Simulation summary

* amorphous InGaZnO4, O atom (bonded to 1 In, 2 Ga and 1 Zn; 3.04 Å from the defect) at interstitial H (charge -1; as a hydroxyl; nearest metals Zn at 2.5 Å, Zn at 2.6 Å, In at 2.6 Å, In at 2.8 Å and Ga at 2.9 Å): HSE06 on r2SCAN geometries (remark: such values missed their lab check; a learned potential made the glass; metals trap two of the electrons, and in HSE06 such forms are almost never as stable as charge +1; includes a lasting rearrangement of the glass) ¹⁷O quadrupolar coupling constant C_Q 2.84 MHz
* gaseous NbO2Br, name: bromodioxoniobium: binary-encounter-Bethe (BEB) theory on Hartree-Fock orbitals with an ωB97M-V threshold (remark: not checked against measurements; Hartree-Fock's electronic state may differ from DFT's) Maxwellian-averaged ionization rate coefficient at an electron temperature of 2 eV 1.6e-16 m³/s, Maxwellian-averaged ionization rate coefficient at an electron temperature of 3 eV 1.6e-15 m³/s, Maxwellian-averaged ionization rate coefficient at an electron temperature of 5 eV 1.2e-14 m³/s, Maxwellian-averaged ionization rate coefficient at an electron temperature of 10 eV 6.7e-14 m³/s
* H$_2$O at the mono-F-terminated Si(111) surface, one F per topmost Si, coverage 0.87 per nm², intact: r2SCAN+rVV10 (remark: an idealized termination) shortest non-bonded adsorbate O to surface Si distance 3.01 Å, largest change in O-H bond length on adsorption 0.002 Å
* Y- and Ta-codoped o-Hf$_{0.5}$Zr$_{0.5}$O$_2$ (Pca2₁), Y at 3.12% and Ta at 3.12% of the cation sublattice, stress-free, one quasi-random Hf15Zr15YTaO64 cell, uniform polarization reversal with oxygen crossing the cation planes, through Pbcm: LDA (remark: the same calculation in r2SCAN+rVV10 missed its lab check; real films switch at far lower fields) theoretical intrinsic coercivity from the steepest slope of the polarization-reversal path, forward 17.5 MV/cm, E$_c$,int from the path's maximum slope, backward direction 18.1 MV/cm